r²SCAN+rVV10 predicts that Sn<sub>4</sub>Te<sub>3</sub>S (R3m) has an E<sub>form</sub> of -0.30 eV/atom. r²SCAN+rVV10 predicts that Mo15Sn2Bi3 (P4/mmm) has an E<sub>form</sub> of 0.03 eV/atom. DFT (r2SCAN) predicts that A15 Mo<sub>3</sub>Ge has an E<sub>form</sub> of -0.15 eV/atom. Experiment gives Mo3Ge (Pm-3n) a formation enthalpy of -21 kJ/mol. DFT-PBEsol gives actinium indium telluride (AcInTe) (P4/nmm) an E<sub>form</sub> of -0.95 eV/atom.